Simulation summary

| compound | space group | theory | reflectance at a wavelength of 450 nm [%] | reflectance at a wavelength of 550 nm [%] | reflectance at a wavelength of 633 nm [%] | reflectance at a wavelength of 650 nm [%] |
|---|---|---|---|---|---|---|
| Ta6NbRh | Amm2 | r²SCAN | 56 | 61 | 63 | 64 |
| Ba2RhPd | P21/m | r²SCAN | 47 | 45 | 46 | 47 |
| Sc2NbPd9 | P4/mmm | r²SCAN | 61 | 57 | 61 | 62 |
| Mn2CoB2 | Cmmm | r²SCAN | 47 | 51 | 53 | 54 |
| Ti2IrPt | P4/mmm | r²SCAN | 53 | 56 | 59 | 58 |
| ZrNi9Sn2 | P4/mmm | r²SCAN | 49 | 59 | 65 | 66 |
| RhInGa | P-62m | r²SCAN | 44 | 55 | 64 | 65 |
| HfTiAg2Ge4 | P4mm | r²SCAN | 54 | 59 | 60 | 61 |
| PtAu5Zn8 | I-4 | r²SCAN | 77 | 80 | 82 | 82 |
| CaPd2Sb2 | P4/nmm | r²SCAN | 29 | 48 | 63 | 64 |
| La6FeSn2 | Fm-3m | r²SCAN | 53 | 51 | 48 | 49 |
| Ni5Cu5Zn2 | C2/m | r²SCAN | 56 | 58 | 62 | 63 |
| NbCrB4 | P6/mmm | r²SCAN | 50 | 52 | 62 | 63 |
| IrAuSn2 | P-3m1 | r²SCAN | 54 | 56 | 57 | 57 |
| Ba3Mg2In4 | C2/m | r²SCAN | 51 | 50 | 51 | 53 |
| Sc3Zr3CuTe2 | P-62m | r²SCAN | 46 | 44 | 52 | 52 |
| Sc8C3OSe4 | R-3m | r²SCAN | 33 | 36 | 32 | 31 |
| TiNb2Pt | P42/mmc | r²SCAN | 64 | 66 | 67 | 67 |
| NiRh2Ir2 | Immm | r²SCAN | 75 | 78 | 78 | 78 |
| CeYSeS | R3m | r²SCAN | 30 | 49 | 55 | 58 |
| Y2Ni3CuAl4 | P-4m2 | r²SCAN | 49 | 56 | 64 | 64 |
| Y2Pt8P | Amm2 | r²SCAN | 56 | 60 | 62 | 62 |
| ScCu8In3 | R3m | r²SCAN | 61 | 66 | 69 | 69 |
| Ca4Ag2ZnGa | R-3m | r²SCAN | 46 | 32 | 64 | 68 |
| Sr2NiIn2Sn4 | I4/mmm | r²SCAN | 65 | 69 | 71 | 71 |
| ordered Sr0.5Ca0.5Pd2In | P-6m2 | r²SCAN | 46 | 53 | 56 | 60 |
| CaMo6Te6 | P-6 | r2SCAN+rVV10 | 48 | 42 | 43 | 43 |
| Ta2Ni2Rh | P4/mbm | r²SCAN | 53 | 48 | 47 | 48 |
| VWFe | P4/nmm | r²SCAN | 60 | 57 | 55 | 55 |
| TaNbMnRu | P4mm | r²SCAN | 59 | 55 | 54 | 54 |
| BaCu2Ga3 | P6/mmm | r²SCAN | 52 | 65 | 69 | 70 |
| Sc8P3NSe3 | R-3m | r²SCAN | 31 | 26 | 29 | 29 |